DFT results

## Te solute atom at the Σ3 (111) symmetric tilt grain boundary about [1-10] in fcc Cu, area per solute atom of 0.66 nm²
RPBE results
remark: the same calculation in r2SCAN missed its lab check
energy change on moving the solute from a substitutional site in bulk Cu to the most stable segregation site: 0.01 eV